Calculated properties

Q: What does PBE0-D3(BJ) give for the gas-phase reaction PEt3 → PHEt2 + C2H4 (remark: not checked against measurements)?
A: The one-step enthalpic barrier at 298 K is 290.0 kJ/mol and the entropy change from reactants to transition state at 298 K and 1 bar, one step is 9 J/(mol K).

Task: estimate the PBE0-D3(BJ) result for the gas-phase reaction GaMe2(NEt2) → GaMe2(NHEt) + C2H4 (remark: not checked against measurements).
Answer: one-step enthalpic barrier at 298 K 272.4 kJ/mol and entropy change from reactants to transition state at 298 K and 1 bar, one step -1 J/(mol K)

Task: estimate the PW6B95-D3(BJ)//ωB97X-D3(BJ) result for the protolysis reaction TiBr4(g) + (CH3)2NNH2(g) → Ti(CH3N(CH3)NH)Br3(g) + HBr(g) (remark: the same calculation in ωB97M-V missed its lab check on activation energies).
Answer: H(TS) − H(separated reactants) at 298 K on the singlet (S = 0) surface 4.0 kJ/mol

Q: What does r²SCAN-D4//PBE0-D3(BJ) give for the gas-phase reaction S(OtBu)2 → S(OH)(OtBu) + Me2C=CH2 (remark: not checked against measurements)?
A: The one-step enthalpic barrier at 298 K is 172.2 kJ/mol.

Task: estimate the PBE0-D3(BJ) result for the gas-phase reaction TeH(NCO) → Te + HNCO (remark: not checked against measurements; the products need a change of spin).
Answer: one-step enthalpic barrier at 298 K 161.2 kJ/mol and entropy change from reactants to transition state at 298 K and 1 bar, one step -2 J/(mol K)

Task: estimate the ωB97M(2)//PBE0-D3(BJ) result for the gas-phase reaction HfCl3(OMe) → HfHCl3 + HCHO (remark: not checked against measurements; the saddle lies below the separated products).
Answer: one-step enthalpic barrier at 298 K 251.5 kJ/mol

Q: What does PBE0-D3(BJ)//ωB97X-D3(BJ) give for the gas-phase abstraction Rh(C2H4)2(acac) + H → Rh(CH3C(O)CHC(CH2)O)(C2H4)2 + H2 (acac: acetylacetonate) (remark: the same calculation in ωB97M-V missed its lab check on activation energies)?
A: The ΔH‡ (298 K, doublet path, vs. separated reactants) is 14.9 kJ/mol.

Task: estimate the PW6B95-D3(BJ)//ωB97X-D3(BJ) result for the gas-phase reaction HfCp2Cl2 + Si(NH2)3 → HfCp2Cl + SiCl(NH2)3 (second reactant: a molecular model of a K centre, which is a threefold Si with an unpaired electron; surface modeled: silicon nitride) (remark: not checked against measurements; a far lower saddle may exist; strong spin-orbit coupling is left out).
Answer: ΔH‡ (298 K, doublet path, vs. separated reactants) 3.1 kJ/mol

Q: What does ωB97M-V//ωB97X-D3(BJ) give for Mo(N(CH<sub>3</sub>)<sub>2</sub>)4 + SiH<sub>4</sub> → Mo(N(CH<sub>3</sub>)<sub>2</sub>)3(SiH<sub>3</sub>) + HN(CH<sub>3</sub>)<sub>2</sub> (silylation, gas phase) (remark: not checked against measurements)?
A: The activation enthalpy at 298 K relative to the separated reactants on the triplet surface is 149.1 kJ/mol.

Task: estimate the r²SCAN-D4//ωB97X-D3(BJ) result for the gas-phase protolysis WOCl4 + (CH3)3CNH2 → WO((CH3)3CNH)Cl3 + HCl (remark: the same calculation in ωB97M-V missed its lab check on activation energies).
Answer: H(TS) − H(separated reactants) at 298 K on the singlet (S = 0) surface 18.9 kJ/mol

Task: estimate the ωB97M-V//PBE0-D3(BJ) result for the gas-phase reaction TaCl4(NMe2) → TaHCl4 + MeN=CH2 (remark: not checked against measurements; the saddle lies below the separated products).
Answer: one-step enthalpic barrier at 298 K 176.7 kJ/mol, single-step barrier height in Gibbs free energy at 298 K and 1 bar 180 kJ/mol, single-step barrier height in Gibbs free energy at 500 K and 1 bar 182 kJ/mol and single-step barrier height in Gibbs free energy at 700 K and 1 bar 184 kJ/mol

Task: estimate the PBE0-D3(BJ) result for the gas-phase reaction Sn(NEtMe)4 + HF → SnF(NEtMe)3 + HNEtMe (remark: not checked against measurements; the reactants first form a complex; the barrier from the reactants' complex may be much higher).
Answer: enthalpy of activation, ΔH‡, at T = 298 K for a single step, with separated reactants as the zero of enthalpy -59.2 kJ/mol and entropic term ΔS‡ of the one-step barrier at 298 K and 1 bar, measured from separated reactants -168 J/(mol K)

Task: estimate the ωB97M(2)//PBE0-D3(BJ) result for the gas-phase reaction SiEt4 + H2O → SiEt3(OH) + C2H6 (remark: not checked against measurements; the barrier from the reactants' complex may be much higher).
Answer: enthalpy of activation, ΔH‡, at T = 298 K for a single step, with separated reactants as the zero of enthalpy 209.7 kJ/mol

Task: estimate the CCSD(T)//PBE0-D3(BJ) result for the gas-phase reaction Hf(NHMe)(NMe2)3 → HfH(NMe2)3 + HN=CH2 (remark: not checked against measurements; the saddle lies below the separated products).
Answer: one-step enthalpic barrier at 298 K 176.3 kJ/mol

Task: estimate the ωB97M-V//ωB97X-D3(BJ) result for the ligand redistribution SiCl(CH<sub>3</sub>)<sub>3</sub>(g) + BH<sub>3</sub>(g) → SiH(CH<sub>3</sub>)<sub>3</sub>(g) + BH<sub>2</sub>Cl(g) (remark: not checked against measurements).
Answer: H(TS) − H(separated reactants) at 298 K on the singlet (S = 0) surface 48.4 kJ/mol

Q: What does PBE0-D3(BJ) give for the gas-phase reaction IrCp(chd) + H2 → IrH(chd) + CpH (chd: 1,3-cyclohexadiene) (remark: not checked against measurements; the saddle lies below the separated products; oxidative addition wasn't searched)?
A: The enthalpy of activation, ΔH‡, at T = 298 K for a single step, with separated reactants as the zero of enthalpy is 141.2 kJ/mol and the entropic term ΔS‡ of the one-step barrier at 298 K and 1 bar, measured from separated reactants is -106 J/(mol K).

Q: What does PBE0-D3(BJ)//ωB97X-D3(BJ) give for the gas-phase reaction Si(CH3)3(OCH3) + SiF(OSiH3)3 → SiF(CH3)3 + Si(OCH3)(OSiH3)3 (second reactant: a molecular model of a fluoride; surface modeled: silica) (remark: not checked against measurements)?
A: The H(TS) − H(separated reactants) at 298 K on the singlet (S = 0) surface is 92.4 kJ/mol.

Task: estimate the r²SCAN-D4//ωB97M-V result for the gas-phase reaction CH3CH(CH3)NCCH2 → CH3CHCH2 + CH2CNH (remark: the same calculation in ωB97M-V missed its lab check on main-group barriers).
Answer: enthalpy barrier at 298 K for one step 234.6 kJ/mol

Task: estimate the PBE0-D3(BJ) result for the gas-phase reaction MoCl4(PMe3)2 + NH3 → MoCl3(NH2)(PMe3)2 + HCl (remark: not checked against measurements; the saddle lies below the separated products; a lower saddle may have been missed; the barrier from the reactants' complex may be much higher).
Answer: enthalpy of activation, ΔH‡, at T = 298 K for a single step, with separated reactants as the zero of enthalpy 44.8 kJ/mol and entropic term ΔS‡ of the one-step barrier at 298 K and 1 bar, measured from separated reactants -172 J/(mol K)

Q: What does r²SCAN-D4//ωB97X-D3(BJ) give for the ligand redistribution MoO<sub>2</sub>I<sub>2</sub>(g) + SiH(CH<sub>3</sub>)<sub>3</sub>(g) → MoH(O)<sub>2</sub>I(g) + SiI(CH<sub>3</sub>)<sub>3</sub>(g) (remark: not checked against measurements)?
A: The H(TS) − H(separated reactants) at 298 K on the singlet (S = 0) surface is 83.1 kJ/mol.

Task: estimate the ωB97M(2)//PBE0-D3(BJ) result for the gas-phase reaction V(NMe2)4 + H2O → V(NMe2)3(OH) + HNMe2 (remark: not checked against measurements; the barrier from the reactants' complex may be much higher).
Answer: enthalpy of activation, ΔH‡, at T = 298 K for a single step, with separated reactants as the zero of enthalpy 10.9 kJ/mol

Q: What does ωB97M(2)//PBE0-D3(BJ) give for the gas-phase reaction BCl2(NHEt) → BCl2(NH2) + C2H4 (remark: not checked against measurements)?
A: The one-step enthalpic barrier at 298 K is 348.7 kJ/mol.

Task: estimate the r²SCAN-D4//PBE0-D3(BJ) result for the gas-phase reaction Mg(NMe2)2 + NH3 → Mg(NH2)(NMe2) + HNMe2 (remark: not checked against measurements; the saddle lies below the separated products; the reactants first form a complex; the barrier from the reactants' complex may be much higher).
Answer: enthalpy of activation, ΔH‡, at T = 298 K for a single step, with separated reactants as the zero of enthalpy -74.4 kJ/mol

Task: estimate the r²SCAN-D4//ωB97X-D3(BJ) result for the ligand redistribution TiF<sub>4</sub>(g) + SiH<sub>2</sub>Cl<sub>2</sub>(g) → TiHF<sub>3</sub>(g) + SiHCl<sub>2</sub>F(g) (remark: not checked against measurements).
Answer: H(TS) − H(separated reactants) at 298 K on the singlet (S = 0) surface 84.0 kJ/mol

Task: estimate the ωB97M-V//ωB97X-D3(BJ) result for the gas-phase reaction MoO2Br2 + Si(OOH)(OSiH3)3 → MoO(OOSi(OSiH3)3)(OH)Br2 (second reactant: a molecular model of a hydroperoxide; surface modeled: silica) (remark: not checked against measurements; another of the model's groups binds in the highest saddle, which may lie too low).
Answer: H(TS) − H(separated reactants) at 298 K on the singlet (S = 0) surface 60.4 kJ/mol

Task: estimate the r²SCAN-D4//ωB97X-D3(BJ) result for the gas-phase reaction CH3CH2OH + Si(OH)3(Si(OH)3) → SiH(OH)3 + Si(OH)3(OCH2CH3) (second reactant: a molecular model of an oxygen vacancy, which is an Si-Si bond; surface modeled: silica) (remark: not checked against measurements).
Answer: H(TS) − H(separated reactants) at 298 K on the singlet (S = 0) surface 87.5 kJ/mol

Task: estimate the PBE0-D3(BJ) result for the gas-phase reaction Ta(NEt2)5 + H2O → Ta(NEt2)4(OH) + HNEt2 (remark: not checked against measurements; the reactants first form a complex; the barrier from the reactants' complex may be much higher).
Answer: enthalpy of activation, ΔH‡, at T = 298 K for a single step, with separated reactants as the zero of enthalpy 1.0 kJ/mol and entropic term ΔS‡ of the one-step barrier at 298 K and 1 bar, measured from separated reactants -174 J/(mol K)

Q: What does PW6B95-D3(BJ)//ωB97X-D3(BJ) give for the gas-phase reaction Hf(CH3O)3Cp + Si(OH)(CH3)(OSiH3)2 → Hf(OSi(CH3)(OSiH3)2)(CH3O)2Cp + CH3OH (second reactant: a molecular model of a silanol beside a methyl; surface modeled: a low-k organosilicate) (remark: not checked against measurements; the saddle lies below the separated products)?
A: The H(TS) − H(separated reactants) at 298 K on the singlet (S = 0) surface is -53.0 kJ/mol.

Task: estimate the ωB97M-V//PBE0-D3(BJ) result for the gas-phase reaction RuCpEt(CO)2 + HF → RuEtF(CO)2 + CpH (remark: not checked against measurements; the saddle lies below the separated products; the barrier from the reactants' complex may be much higher).
Answer: enthalpy of activation, ΔH‡, at T = 298 K for a single step, with separated reactants as the zero of enthalpy 109.1 kJ/mol, single-step activation free energy from separated reactants at 298 K and 1 bar 152 kJ/mol, single-step activation free energy from separated reactants at 500 K and 1 bar 182 kJ/mol and single-step activation free energy from separated reactants at 700 K and 1 bar 213 kJ/mol

Q: What does ωB97M(2)//PBE0-D3(BJ) give for the gas-phase reaction MoCl4 + H2 → MoHCl3 + HCl (remark: not checked against measurements; oxidative addition wasn't searched)?
A: The enthalpy of activation, ΔH‡, at T = 298 K for a single step, with separated reactants as the zero of enthalpy is 131.1 kJ/mol.

Q: What does r²SCAN-D4//ωB97X-D3(BJ) give for the gas-phase reaction HCl + Si(OSiH3)3 → H + SiCl(OSiH3)3 (second reactant: a molecular model of an E′ centre, which is a threefold Si with an unpaired electron; surface modeled: silica) (remark: not checked against measurements)?
A: The ΔH‡ (298 K, doublet path, vs. separated reactants) is 16.0 kJ/mol.

Q: What does PW6B95-D3(BJ)//ωB97X-D3(BJ) give for the gas-phase reaction Si(CH3)2(N(CH3)2)2 + Si(OH)(CH3)(OSiH3)2 → Si(CH3)(OSiH3)2(OSi(CH3)2(N(CH3)2)) + HN(CH3)2 (second reactant: a molecular model of a silanol beside a methyl; surface modeled: a low-k organosilicate) (remark: not checked against measurements; part of the path wasn't followed, so the barrier may be higher)?
A: The H(TS) − H(separated reactants) at 298 K on the singlet (S = 0) surface is 22.9 kJ/mol.